First-principles data

| Compound | Space group | System | Theory | Remark | Result |
|---|---|---|---|---|---|
| CoNiV4Se8 | P-1 | - | r²SCAN | - | theoretical band gap 0.0 eV |
| monoclinic In₃Sc₂Y₂N₇ | C2/m | neutral scandium vacancy, 42 atoms per supercell | r²SCAN | doubtful: the moment doesn't fit the electron count, so bands are partly filled on this k-mesh | net spin moment of the cell 2.186 μB; largest spin moment on one atom 0.331 μB |
| monoclinic ordered CdSe₀.₅Te₀.₅ | Cm | - | HSE06 | - | volume 32 Å³ per atom |
| YNpSb2 | P4/mmm | - | LDA | - | density of states within about 0.2 eV of the Fermi level 2.683 states/eV per atom; mean Fermi velocity 0.818 10⁵ m/s; spin polarisation near the Fermi level 93.62 %; largest spin moment on one atom 3.699 μB |